Relaxed structures from a DFT study of the aqueous cleavage of the In-O bond of In(OH)2(H2O)-OGa(OH)2(H2O) (a cluster model of an oxide of In, Ga, Zn or Sn, such as IGZO or ITO) by HF2⁻; 3 further explicit waters

They can include metastable forms and fragments. Learned potentials proposed many of the starting structures.

The products' complex (2 F, 1 Ga, 15 H, 1 In and 10 O atoms, charge -1, singlet), relaxed in B3LYP-D4 in a continuum of water:
29
pbc="F F F"
O -0.454 -0.146 -1.803
Ga 0.16 -1.924 -1.798
O -1.215 -2.965 -1.092
O 0.587 -2.536 -3.491
O 1.574 -1.958 -0.572
In 0.152 1.224 1.675
O 0.93 4 -0.674
O -1.665 0.498 0.489
O 0.699 -0.959 1.693
F 1.97 1.628 2.608
F -0.897 0.852 3.438
O 1.214 1.319 -0.335
O -1.775 -2.09 1.346
O -0.476 3.228 1.406
H -0.807 0.139 -2.659
H -1.015 -3.912 -1.146
H 0.395 3.848 0.168
H 1.342 -2.056 -3.861
H -1.917 -0.382 0.862
H -1.342 0.281 -0.432
H -0.142 -1.47 1.763
H 1.106 -1.291 0.829
H -2.397 -2.65 1.833
H 1.223 2.273 -0.608
H 0.664 0.834 -1.011
H -1.622 -2.521 0.454
H 2.355 -1.495 -0.912
H -0.354 3.721 2.23
H 1.707 4.51 -0.4
